According to DFT-r2SCAN, a Si vacancy with added H near the interface of Si3N4 on Si(001) (3.8 Å into the Si from interface 1) (remark: one site in one model; the passivant doesn't stay bonded at the defect; includes a wider rearrangement of the stack; the same calculation in HSE06 missed its lab check) has a trap energy E_T − E_V for the +1/0 transition, referenced to the Si valence band of 0.38 eV. According to HSE06 ΔSCF, an N atom (bonded to 3 Ga at 1.94 to 1.95 Å and 1 Ge at 2.02 Å; bonded to the added Ge; 1.6 Å into the GaN from the interface at the Ga face (0001) of GaN) at a Ga dangling bond (backed by three N) with Ge in place of the Ga (charge 0; 0.6 Å into the GaN from the interface at the Ga face (0001) of GaN) in a stack of Al2SiO5-covered GaN(0001) (remark: atoms' shifts narrowly missed their lab check; one small model of the interface) has a N 1s core-level shift relative to the same atom in the defect-free structure of -0.06 eV. At the transition-state theory on r2SCAN+rVV10 level, a Sb adatom on Zn(0001) (remark: this method missed its lab check on barriers) shows a hopping rate per path in the easiest direction at 25 °C of 1.5e+10 s⁻¹ and a hopping rate per path in the easiest direction at 100 °C of 4e+10 s⁻¹. At the LAK on r2SCAN geometries level, an H atom (of a hydroxyl; nearest O at 0.991 and 1.77 Å; its O has Zn at 1.92 Å (which has 4 O), Zn at 1.95 Å (4 O)) at interstitial H (charge +1; as a hydroxyl; nearest metals Zn at 2.5 Å, Zn at 2.5 Å, Zn at 2.6 Å, Zn at 2.8 Å and Zn at 2.9 Å) in Ga-Zn-O in the amorphous phase (Ga:Zn at. ratio 1:5) (remark: such values missed their lab check, which had only other elements; a learned potential made the glass; includes a lasting rearrangement of the glass) shows a ²H quadrupolar coupling constant (C_Q) of 0.214 MHz and an electric-field-gradient (EFG) asymmetry η of 0.06. At the HISS level, O-site vacancy in 5:1 Ga:Zn amorphous oxide (cation atomic ratio) (174-atom sample no. 4) (remark: a learned potential made the glass; not checked against measurements) shows an E_CBM − ε(+2/0), each charge state in its own ground-state site of 0.84 eV. At the TASK level, a (V_O + 2H) defect near the Al2O3/In0.5Ga0.5As(001) interface with cation termination of the In0.5Ga0.5As (0.1 Å into the In0.5Ga0.5As from interface 1, the upper cation-terminated (001) face of In0.5Ga0.5As against Al2O3) (remark: one site in one model; a metastable level in HSE06; the same calculation in HSE06 missed its lab check) shows a thermodynamic charge transition level ε(+2/+1) referenced to the In0.5Ga0.5As valence band maximum of 0.60 eV. At the r2SCAN on HSE06 geometries level, a lanthanum dopant on a zirconium site next to an yttrium dopant on a hafnium site (LaZr–YHf) in ordered Hf0.5Zr0.5O2 (Pc, no. 7) (polar orthorhombic phase, Hf and Zr in alternate (001) planes, charge -1, spin 1/2, about C1 symmetry, nucleus: O with 1 O at 2.08 Å, 2 Hf at 2.19 to 2.34 Å and 2 Zr at 2.21 to 2.27 Å, 2.08 Å from the atom with the most spin) (remark: this charge is never the stable one; in a test radical the isotropic part was over 25% off the all-electron value) shows an isotropic part of the ¹⁷O hyperfine tensor of -84.3 MHz and an anisotropic part b of the ¹⁷O hyperfine interaction (A∥ = a_iso + 2b) of -61.5 MHz. According to DFT-HSE06, the H interstitial at the SiO2/Si0.5Ge0.5(001) interface (Si0.5Ge0.5 strained to Si) (5.4 Å into the amorphous SiO2 from interface 1, bonded to 1 O at charge +1, bonded to 1 Si at charge -1) (remark: one site in one model; one charge is only metastable; its depth differs with its charge; this method missed its lab check) has a 0/-1 trap level above the valence band edge of amorphous SiO2 of 4.23 eV and a depth of the (0/-1) defect level below the conduction band edge of amorphous SiO2 of 3.25 eV. According to PBEsol on HSE06 geometries, Y on Ge's site in alpha-quartz GeO2 (P3121) (charge +2, spin 3/2, about C1 symmetry, nucleus: O with 2 Ge at 1.75 to 1.76 Å, 5.41 Å from the atom with the most spin) (remark: a lower, rearranged state exists; a state with opposed spins is lower; the ground state is unsure) has an isotropic part of the ¹⁷O hyperfine tensor of -4.97 MHz, an anisotropic part b of the ¹⁷O hyperfine interaction (A∥ = a_iso + 2b) of -2.50 MHz, a quadrupolar coupling constant χ of oxygen-17 of -6.79 MHz and an atomic spin population (Voronoi partitioning) of 0.046 electrons. At the r2SCAN ΔSCF on r2SCAN+rVV10 geometries level, a Sb atom (in C10H28GeO2SbSi2; bonded to 2 Si and Ge) of the adsorbed product of the step O-Ge(OEt)3* + Sb(SiMe3)3 → O-Ge(OEt)2(Sb(SiMe3)2)* + SiMe3(OEt) (earlier: Ge(OEt)4 binds at O-H and loses OEt as EtOH) on (101) surface of α-cristobalite SiO2 with a single-silanol density of 4.9 nm⁻² (coverage 0.61 per nm²) (remark: not checked against measurements; the product may have lower forms; less sure, as electrons probably drifted into a level that the hole pulls down) shows a core-level Sb 3d5/2 binding-energy shift (relative to Sb bonded to 3 Si in gaseous Sb(SiMe3)3) of 1.05 eV and a final-state (screening) part of the Sb 3d5/2 shift (relative to Sb bonded to 3 Si in gaseous Sb(SiMe3)3) of -0.57 eV. According to HISS + one-dimensional multiphonon theory with HSE06 coupling, a zinc dopant on a gallium site next to a missing gallium atom (ZnGa–VGa) in GaN (net spin 0 μB at charge 0 and 1 μB at charge -1, in a metastable form at charge -1) (remark: the same atoms are lower as another defect; from an extrapolated curve; other routes probably dominate; such values missed their lab check badly, and real capture can be far faster) has a direct non-radiative multiphonon capture cross-section for holes at 300 K, defect initially in charge state -1 of 2.6e-19 cm². According to DFT-PBEsol, the band of the C-C stretch of CH bonded to two C and Ru (the lower in wavenumber of 2 such; one mode per cell) at the reacting site after the step RuCp2 → Ru(C5H5)* + C5H5* on bare Cu(111) surface (0.9 nm² cell) (remark: not checked against measurements; the product may have lower forms) has an IR intensity per cell with the field normal to the surface of 9.5 km/mol. According to LAK on r2SCAN geometries, a Ga atom (with a share of the trapped electrons; neighbours O at 1.91, 1.95 and 2.02 Å; nearest metal In at 2.67 Å; 4.46 Å from the defect) at interstitial H (charge -1; as a hydroxyl; nearest metals Ga at 2.3 Å, Ga at 2.5 Å, In at 2.5 Å, In at 3.2 Å and In at 3.2 Å) in amorphous In-Ga oxide (In:Ga = 1:1) (remark: such values missed their lab check; a learned potential made the glass; metals trap two of the electrons, and in HSE06 such forms are almost never as stable as charge +1; includes a lasting rearrangement of the glass) has a nuclear quadrupole coupling constant C_Q of ⁷¹Ga of -23.3 MHz and an electric-field-gradient (EFG) asymmetry η of 0.81. At the DFT-r2SCAN level, the F-43m ZnTe host with iodine incorporated at 1.56% of the tellurium lattice positions (2.8×10²⁰ cm⁻³) (periodic array of neutral dopants, at the undoped r2SCAN+rVV10 lattice, no spin-orbit coupling) (remark: not checked against measurements; the sampled k-points may miss some valleys) shows an E_F − E_C of 0.490 eV. At the DFT-r2SCAN level, an In atom (bonded to 5 O and 1 H; to 6 O without the defect; 2.05 Å from the defect) at an O vacancy holding two H (charge 0; as two H on metals; the missing O was bonded to 3 In; nearest metals In at 2.0 Å, In at 2.1 Å, In at 2.2 Å, In at 3.3 Å and Zn at 3.3 Å) in In-Zn-O in the amorphous phase (In:Zn at. ratio 5:1) (remark: not checked against measurements; a learned potential made the glass; with the core hole its sign may differ) shows an In 1s binding energy shift in the initial-state approximation, relative to the In mean in the pristine film of 0.01 eV and an initial-state In 1s core-level binding energy shift relative to the same atom in the defect-free structure of 0.66 eV. At the DFT-HSE06 level, Mo on Ga's site in zinc-blende GaAs (F-43m) (in its lowest form at each charge) (remark: the spin is unsure) shows a (1+/0) thermodynamic transition level above the valence band edge of 0.80 eV, a pressure coefficient of the (+1/0) transition level relative to the valence band maximum of -14 meV/GPa and a pressure dependence of the (+1/0) level depth below E_C, d(E_C − E_T)/dP of 131 meV/GPa. According to RPBE//rev-vdW-DF2, the reaction MoCp2Cl2* → MoCpCl2* + (Cp)* on Mo(110) precovered with 9.1 CO per nm² (1.75 nm² cell) (remark: an adsorbed state may be short-lived; the barrier may be far too high, as the path may not begin at the reactant's lowest pose; no saddle, and the path may rise further; the reactant is unbound in this method, so this means little) has a barrier along the proposed path, relative to the adsorbed reactant of 0.75 eV. At the rev-vdW-DF2 level, CH3CHCH3* → CH3CCH3* + H* on the Al-terminated Ni2Al3(10-11) surface (remark: this method missed its lab check) shows an energy barrier for the surface reaction from the adsorbed initial state of 1.39 eV. At the r2SCAN on r2SCAN+rVV10 geometries level, 2H-WSe2 (P63/mmc) with V on 4.17% of the W sites (6.7×10²⁰ cm⁻³) (bulk layered crystal, periodic array of neutral dopants, at the undoped r2SCAN+rVV10 lattice, no spin-orbit coupling) (remark: the same calculation in HSE06 missed its lab check) shows a Drude effective mass for an equal density of holes in the rigid bands of the undoped host of 0.858 m₀ and an unscreened free-carrier plasma energy from rigid emptying of the undoped host's valence bands to the same hole concentration of 1.04 eV. At the DFT-PBEsol level, the band of the In-O stretch of OH bonded to In and Zn (mixed with the Al-O stretch of O bonded to Al, Ga and In; Ga-O stretch of O bonded to Al, Ga and In; 2 modes per cell) at the reacting site after the step O-H* + O-AlMe2* → (O)2AlMe* + CH4 (earlier: AlMe3 monomer binds at O-H and loses Me as CH4) on OH-terminated amorphous InGaZnO4 (6.9 OH nm⁻²) (1.2 nm² cell) (remark: such values missed their lab check in r2SCAN+rVV10; one small patch, and a learned potential made the glass; another conformer than in r2SCAN+rVV10; the product may have lower forms) shows a harmonic band position averaged over modes with intensities as weights of 466 cm^-1. At the r2SCAN on HSE06 geometries level, a lead dopant on a zirconium site (PbZr) in baddeleyite (ZrO2) (charge +1, spin 1/2, about C1 symmetry) shows a net unpaired spin on all oxygen atoms combined of 1.04 electrons, a net unpaired spin on all lead atoms combined of 0.00 electrons and a net unpaired spin on all zirconium atoms combined of -0.04 electrons. According to r2SCAN+rVV10 on rev-vdW-DF2 geometries, an ordered monolayer of the alkyne C14H26 (R-C≡CH → RCC* + ½ H2, R = dodecyl) on pristine Pt(111) (5 molecules per nm², 1 per cell) (remark: this kind of calculation missed its lab check; such changes were mostly too negative) has a work function change upon coating of -2.31 eV. At the DFT-r2SCAN level, an O atom (bonded to 1 In, 1 Ga and 1 Zn; 2.54 Å from the defect) at an O vacancy holding two H (charge 0; as two H on metals; the missing O was bonded to 2 In, 1 Ga and 1 Zn; nearest metals Zn at 1.7 Å, Ga at 2.0 Å, In at 2.8 Å, In at 2.8 Å and In at 3.2 Å) in a-InGaZnO (In:Ga:Zn = 3:2:1) (remark: such values missed their lab check; a learned potential made the glass; includes a lasting rearrangement of the glass) shows an oxygen-17 quadrupolar coupling C_Q of 3.51 MHz and an electric-field-gradient (EFG) asymmetry η of 0.42. According to harmonic transition-state theory on r2SCAN+rVV10//rev-vdW-DF2, the reaction HCHO* → HCO* + H* on Ru(0001) precovered with 0.6 cymene per nm² (1.59 nm² cell, cymene: p-cymene) (remark: the same calculation in rev-vdW-DF2 missed its lab check on clean surfaces' barriers) has a log₁₀ of the forward rate constant k_f (s⁻¹) at 200 °C of 13.0, a log₁₀ of the forward rate constant k_f (s⁻¹) at 300 °C of 13.1 and a log₁₀ of the forward rate constant k_f (s⁻¹) at 400 °C of 13.1.